First-principles data

crystal & symmetry & system & theory & remark & result \\
\hline
NbVGe2Sb2 & P4mm & neutral Nb vacancy, 24-atom cell & PBEsol+DMFT & - & largest lasting moment of a d shell in the paramagnet 0.213 μB; largest instantaneous moment of a d shell 1.907 μB \\
MnPt2Se6 & C2/m & - & r2SCAN+rVV10 & - & lattice constant a 15.68 Å; lattice constant b 3.651 Å; lattice constant c 7.213 Å; density 7.574 g/cm³; mean distance to the nearest neighbour 2.495 Å; β of the conventional cell 102.6 ° \\
Al2 Cu1 Pt1 Ru2 & #65 & $\mathrm{V_{Al}}^{0}$, 24-atom supercell, referenced to the pure elements & HSE06 & doubtful: it includes the strain energy of another functional's geometry & formation energy 4.94 eV \\
SnRh$_2$RuSc$_4$ & R-3m & Zn atom occupying a Sn lattice site (ZnSn), 1/4 substitution & HISS & - & density of states within about 0.4 eV of the Fermi level 0.353 states/eV per atom \\
beta-MoB$_2$ & R-3m & Cl atom occupying a B lattice site (ClB) (site 2 of 2), 1/16 substitution & HISS & - & density of states within about 0.4 eV of the Fermi level 0.196 states/eV per atom \\
Sn$_4$AuNi & P2$_1$/c & - & PBEsol & - & lowest optical phonon at the zone centre (negative if imaginary) 30.78 cm⁻¹ \\
Mo$_2$TiSe$_6$ & P3m1 & neutral Se vacancy (VSe) (site 3 of 6), calculated in a cell of 36 atoms & r2SCAN & - & density of states within about 0.4 eV of the Fermi level 0.243 states/eV per atom \\
(100) UNa$_2$O$_4$ surface & Pbam & 8.5 Å slab & PBEsol+U+D3(BJ) & - & ionization energy 5.91 eV \\